{"compound": "α-cristobalite SiO₂(101) functionalized with 4.9 NH₂ groups per square nanometer", "system": "reaction N-H* + AlMe3 → N-AlMe2* + CH4 (first ligand exchange), periodic cell with a 1.63 nm² cross section", "method": "RPBE//r²SCAN+rVV10", "remark": "r2SCAN+rVV10 missed its lab check on barriers; the surface is metastable, as it has a lower form", "E_act (adsorbed reactants → TS) [eV]": 1.18, "relative energy of the TS (separated reactants = 0) [eV]": 0.54, "backward activation energy from the adsorbed product complex [eV]": 1.27}
{"compound": "Si(100)-(2×1):H (one H per dimer atom)", "system": "reaction Si-H* + SiH4 → Si-SiH3* + H2 (ligand exchange on a hydrogen-ended surface), periodic cell with a 1.18 nm² cross section", "method": "RPBE//r²SCAN+rVV10", "remark": "not checked against measurements", "E_act (adsorbed reactants → TS) [eV]": 2.51, "relative energy of the TS (separated reactants = 0) [eV]": 2.69, "backward activation energy from the adsorbed product complex [eV]": 2.61, "largest energy rise from any state to any later state along the reaction coordinate, including product desorption [eV]": 2.69}